Simulation summary

the gas-phase ligand exchange BBr3 + SiH2I2 → BBr2I + SiH2BrI by ωB97X-D3(BJ) → B-Br distance (reacting bond in the first reactant) 1.89 Å, B-Br Mayer bond order (reacting bond in the first reactant) 1.38, Hirshfeld charge on the B in the first reactant 0.09 e, Si-I distance (reacting bond in the second reactant) 2.41 Å, Si-I Mayer bond order (reacting bond in the second reactant) 1.18, Hirshfeld charge on the Si in the second reactant 0.24 e
the transition state of the gas-phase ligand exchange BBr3 + Al(N(CH3)2)3 → BBr2N(CH3)2 + Al(N(CH3)2)2Br, singlet path, step 2 of 2 by ωB97X-D3(BJ) → B-Br distance (bond that the reaction breaks) 2.51 Å, B-Br Mayer bond order (bond that the reaction breaks) 0.40, Al-N distance (bond that the reaction breaks) 2.05 Å, Al-N Mayer bond order (bond that the reaction breaks) 0.52, B-N distance (bond that the reaction forms) 1.51 Å, B-N Mayer bond order (bond that the reaction forms) 1.04